RPBE//rev-vdW-DF2 predicts that the N2H4 adsorbate on Ir(111) precovered with ethylcyclopentadienyl at an areal density of 1.9 nm⁻² (1.61 nm² cell) (remark: the same calculation in rev-vdW-DF2 missed its lab check on clean surfaces; the clean surface's cell may differ in width) has a change in adsorbate binding energy from the clean surface (positive = weakened, negative = strengthened) of 0.22 eV.
rev-vdW-DF2 gives Ru(dmpd)2 adsorbed on Ru(0001) precovered with 7.5 O per nm² (1.59 nm² cell, dmpd: 2,4-dimethylpentadienyl) (remark: this method missed its lab check on clean surfaces) a change in adsorbate binding energy from the clean surface (positive = weakened, negative = strengthened) of 0.34 eV.
rev-vdW-DF2 gives CHOH* on Mo(321) with C5H5 preadsorbed at 2.4 nm⁻² (1.67 nm² cell) (remark: this method missed its lab check on clean surfaces; the layer has a lower arrangement that the search missed; the clean surface's cell may differ in width) a change in adsorbate binding energy from the clean surface (positive = weakened, negative = strengthened) of 0.02 eV.
r2SCAN+rVV10//rev-vdW-DF2 gives OH adsorbed on Rh(111) precovered with 2.5 Me-amd per nm² (1.57 nm² cell, Me-amd: N,N'-dimethylacetamidinate) (remark: the same calculation in rev-vdW-DF2 missed its lab check on clean surfaces; the slab's lower magnetic state isn't used; the clean surface's cell may differ in width) a change in adsorbate binding energy from the clean surface (positive = weakened, negative = strengthened) of -0.01 eV.